{"compound": "a-SiO2 slab with 4.1 surface OH per nm²", "system": "reaction C5H9O2* + H2O → tBuCOOH + OH* at a full inhibitor layer of pivalic acid (bound by tBuCOOH + OH* → C5H9O2* + H2O; 2.8 per nm²), 1.45 nm² periodic slab model", "method": "HSE06-D3(BJ)//r2SCAN+rVV10", "remark": "r2SCAN+rVV10 missed its lab check on layers' densities and losses; one patch of a glass that a learned potential made; the slab has a lower form", "E(adsorbed products) − E(separated reactants) [eV]": -0.38, "reaction energy including product desorption, relative to the separated reactants [eV]": 0.30, "ΔE_des (gaseous product) [eV]": 0.67}
{"compound": "gas-phase ion-pair formation e⁻ + InMe2(OSiMe3) → InMe2⁺ + OSiMe3⁻ + e⁻", "method": "B2GP-PLYP-D3(BJ)//ωB97X-D3(BJ)", "remark": "not checked against measurements", "thermochemical threshold at 0 K [eV]": 7.14}
{"compound": "single Ag atom on freestanding 1H-MoSe2 monolayer with two adjacent Se column vacancies (four Se atoms missing)", "system": "relaxed adsorbed position, 77 atoms per periodic cell of the sheet", "method": "HSE06+rVV10 on r2SCAN+rVV10 geometries", "E_HOMO − E_vac (atom side) [eV]": -5.52, "LUMO energy referenced to vacuum at the atom-bearing face [eV]": -4.77}
{"compound": "N at the bcc Mo Σ5(001) twist boundary", "system": "at interstitial sites, 1.01 atoms nm⁻² of solute", "method": "r2SCAN + Landauer transport", "remark": "this method missed its lab check on pure metals' clean boundaries; may not be converged", "ΔγGB (specific resistance change from the clean GB) [fΩ m²]": 0.040, "resistance–area product (RA) [fΩ m²]": 1.15, "average probability of electron reflection [%]": 58.8, "Landauer–Büttiker conductance per unit area [×10¹⁵ S/m²]": 0.5096}